First-principles data

* tetragonal Ga2S2Te (space group I41md, #109), -1.5% uniaxial strain along [100]: DFT-PBEsol average volume per atom 25.0 Å³ per atom
* PSeCl (space group P3m1): MS0 reciprocal of the direction-averaged inverse hole effective mass 0.882 m0
* cubic Co4ScMg (space group F-43m, #216): DFT-r2SCAN crystal density 6.272 g/cc, average nearest-neighbour interatomic distance 2.562 Å, a-axis lattice constant 6.861 Å, avg. distance from Co to its 6 NNs 2.426 Å
* tetragonal BiPb2Sr (space group P4/mmm, #123), -1.6% biaxial strain in the (110) plane: DFT-PBEsol lowest zone-center optical phonon frequency (negative if imaginary) 38.90 cm⁻¹